crystal & space group & system & theory & remark & result \\
\hline
IrSbTe & #198 & - & LDA & - & mean atomic volume 21.9 Å3/atom \\
IrCoRhAl$_{4}$ & #38 & - & r²SCAN & - & mean atomic volume 14.1 Å3/atom \\
PdO$_{2}$F$_{2}$ & #2 & neutral fluorine monovacancy (VF) (site 2 of 2), 30-atom cell, from the pure elements & LDA & doubtful: it includes the strain energy of another functional's geometry & E$_{f}$ 3.35 eV \\
SrMoF$_{6}$ & #225 & neutral molybdenum monovacancy (VMo), 32-atom cell, from the pure elements & r²SCAN & doubtful: the run may have ended in a false, metastable or unconverged electronic or spin state & E$_{f}$ 14.40 eV \\